crystal; system; functional; remark; result
decomposition of adsorbed CHNH₂ to adsorbed NH₂ and adsorbed CH on the Cu(111) surface; -; harmonic transition-state theory on rev-vdW-DF2; this method missed its lab check on barriers; "log10 kf(200 °C) in s⁻¹ -1.5; log10 kf(300 °C) in s⁻¹ 0.9; log10 kf(400 °C) in s⁻¹ 2.5; log10 of the backward rate constant in site⁻¹ s⁻¹ at 300 °C and unit coverages 5.3"
the reaction acac* → CH3CCHC(CH3)O* + O* on Al/Sc-terminated Al3Sc(111); acac: acetylacetonate; harmonic transition-state theory on optB88-vdW//rev-vdW-DF2; the same calculation in rev-vdW-DF2 missed its lab check on barriers; "log10 kf(200 °C) in s⁻¹ 10.0; log10 kf(300 °C) in s⁻¹ 10.4; log10 kf(400 °C) in s⁻¹ 10.7; log10 of the backward rate constant in site⁻¹ s⁻¹ at 300 °C and unit coverages -4.5"
the reaction cyclo[C(CH2CH3)(O)CHCHCHCH]* → cyclo[C(CH2CH3)(O)CCHCHCH]* + H* on Ru(10-15); -; harmonic transition-state theory on r2SCAN+rVV10//rev-vdW-DF2; the same calculation in rev-vdW-DF2 missed its lab check on barriers; "log10 kf(200 °C) in s⁻¹ 9.3; log10 kf(300 °C) in s⁻¹ 9.9; log10 kf(400 °C) in s⁻¹ 10.4; log10 of the backward rate constant in site⁻¹ s⁻¹ at 300 °C and unit coverages 7.0"
decomposition of adsorbed MoO(CH₂CHCH₂) to adsorbed MoO and adsorbed CH₂CHCH₂ on the Mo(321) surface; -; harmonic transition-state theory on r2SCAN+rVV10//rev-vdW-DF2; the same calculation in rev-vdW-DF2 missed its lab check on barriers; "log10 kf(200 °C) in s⁻¹ 7.8; log10 kf(300 °C) in s⁻¹ 8.7; log10 kf(400 °C) in s⁻¹ 9.4; log10 of the backward rate constant in site⁻¹ s⁻¹ at 300 °C and unit coverages 5.3"
the reaction Al(CH3)3Cl* + TaCl4* → Al(CH3)2Cl* + Ta(CH3)Cl4* on Al-terminated Al3Ta(110); -; harmonic transition-state theory on optB88-vdW//rev-vdW-DF2; "the same calculation in rev-vdW-DF2 missed its lab check on barriers; the program warned about an electronic state"; "log10 of the site-normalized forward rate constant in s⁻¹ at unit coverages, 200 °C -2.5; log10 of the site-normalized forward rate constant in s⁻¹ at unit coverages, 300 °C 0.0; log10 of the site-normalized forward rate constant in s⁻¹ at unit coverages, 400 °C 1.8"
the reaction SiF3CH3* → CH3* + SiF3* on W(110); -; harmonic transition-state theory on optB88-vdW//rev-vdW-DF2; "the same calculation in rev-vdW-DF2 missed its lab check on barriers; DFT didn't follow the whole path"; "log10 kf(200 °C) in s⁻¹ 4.1; log10 kf(300 °C) in s⁻¹ 5.3; log10 kf(400 °C) in s⁻¹ 6.0; log10 of the backward rate constant in site⁻¹ s⁻¹ at 300 °C and unit coverages -1.8; log10 of the probability of reaction per surface impingement from the gas at 300 °C -7.0"
reaction Mo((CH3)3CN)2(N(CH3)2)2* → Mo(CH3C(CH2)(CH3)N)((CH3)3CN)(N(CH3)2)2* + H* on Si-terminated tetragonal MoSi2(112); -; harmonic transition-state theory on optB88-vdW//rev-vdW-DF2; the same calculation in rev-vdW-DF2 missed its lab check on barriers; "log10 kf(200 °C) in s⁻¹ -7.6; log10 kf(300 °C) in s⁻¹ -4.1; log10 kf(400 °C) in s⁻¹ -1.6; log10 of the backward rate constant in site⁻¹ s⁻¹ at 300 °C and unit coverages -7.6; log10 of the probability of reaction per surface impingement from the gas at 300 °C -0.1"
surface reaction AlH(CH₃)I_ads → AlHI_ads + CH₃_ads at the Al-terminated (001) surface of θ-CuAl₂; -; harmonic transition-state theory on rev-vdW-DF2; this method missed its lab check on barriers; "log10 kf(200 °C) in s⁻¹ 5.9; log10 kf(300 °C) in s⁻¹ 6.9; log10 kf(400 °C) in s⁻¹ 7.6; log10 of the backward rate constant in site⁻¹ s⁻¹ at 300 °C and unit coverages 8.9; log10 of the probability of reaction per surface impingement from the gas at 300 °C 0.0"